Simulation summary

trigonal Ba₃Fe₂IrO₉ in P-3m1 | r²SCAN+U | Ba 5p orbital occupancy per atom 5.9 | occupied Ba 5p band centre relative to the VBM -10.59 eV | Fe 3d orbital occupancy per atom 5.7 | occupied Fe 3d band centre relative to the VBM -5.56 eV | Ir 5d orbital occupancy per atom 6.1 | occupied Ir 5d band centre relative to the VBM -4.82 eV
monoclinic Rb₆HBr₃F₂ in C2/m | r²SCAN+rVV10 shifted to the HSE06 gap | RI at 589 nm (along a) 1.60 | refractive index at 589 nm for light polarized along b 1.60 | RI (λ = 589 nm, ⊥ ab plane) 1.62
orthorhombic V₆CrNi in Cmmm | r2SCAN | B0 199 GPa
cubic Rb₄PbMg₃F₁₂ in Im-3m | r2SCAN | electron DOS effective mass 6.2 m_0 | effective density of states at the conduction band edge at 300 K 3.9e+20 cm^-3 | splitting between the lowest and second-lowest conduction bands 0.00 eV | hole effective mass mh* 14 m_0 | valence band DOS mass 22 m_0 | valence-band effective DOS at 300 K 2.7e+21 cm^-3
orthorhombic Y₅In₂Si in Pbam | r2SCAN | ΔHf -0.6 eV per atom
tetragonal K₂PdAt₄ in P4/mmm | r²SCAN+rVV10 | mean atomic volume 44 Å3/atom
monoclinic Rb₂Ag₂CaBr₆ in C2/m | r²SCAN+rVV10 | ΔHf -1.5 eV per atom
monoclinic CsAgBeF₄ in P2₁/m | r2SCAN | calculated minimum direct band gap 3.54 eV
YTiRu2 in P4/mmm, 99Ru Mössbauer spectrum | r2SCAN | Ru isomer shift δ (vs. Ru metal) -0.07 mm/s | e²qQ for Ru 0.16 mm/s | Vzz(Ru) 2.07 ×10²¹ V/m² | Ru quadrupolar asymmetry parameter ηQ 0.00
monoclinic Sr₂Ti₆O₁₁N₂ in Cm | r²SCAN shifted to the HSE06 gap | static refractive index n(0) 2.25 | ε∞ 5.06 | index of refraction n for 589 nm light 2.34 | birefringence Δn at long wavelengths 0.180 | optical birefringence at 589 nm 0.214 | Abbe number (νd) 18
rhombohedral HfW₂Fe₉ in R-3m | r2SCAN | ΔHf 0.1 eV per atom
monoclinic C₄H₆BCrF₅N₂ in C2/c | r²SCAN+rVV10 | ⟨μ_spin(Cr)⟩ including induced moments 4 μ_B